First-principles data

With r²SCAN+rVV10, we obtain for Ti₂Te₃(2-1-16) surface (R-3) (outermost layer 3 Te, subsurface Ti) a moment within spheres of topmost atoms (Ti) of 0.72 μB. Calculations on Sn₈Fe₇(001) surface (P2/m) (outermost layer a half layer of Fe, subsurface Sn) with r2SCAN yield a moment within spheres of topmost atoms (Fe) of 2.96 μB. Calculations on TiSmO₃(001) surface (Pnma) (outermost layer 2 O, subsurface O) with r²SCAN+U (remark: 4f moments left out) yield a moment within spheres of topmost atoms (Ti) of 0.51 μB. Calculations on the (100) surface of Ca3Fe3N5 (P-1) (ending in N over Ca) with r2SCAN yield a moment within spheres of topmost atoms (Fe) of 2.07 μB. With r2SCAN, we obtain for orthorhombic cobalt monophosphide(011) surface (outermost layer P, subsurface Co) a moment within spheres of topmost atoms (Co) of 0.02 μB. Calculations on titanium(010) surface (Cmcm) (outermost layer Ti, subsurface Ti and Ti) with r2SCAN yield a moment within spheres of topmost atoms (Ti) of 0.80 μB. With r²SCAN+U, we obtain for the (210) surface of K2NaMoF6 (Fm-3m) (ending in half a plane of K2F2 over NaMoF4) a moment within spheres of topmost atoms (Mo) of 1.61 μB. With r²SCAN+rVV10, we obtain for AlInMnTe₄(100) surface (I-4) (outermost layer a half layer of Te, subsurface MnInAl) a moment within spheres of topmost atoms (Mn) of 4.33 μB.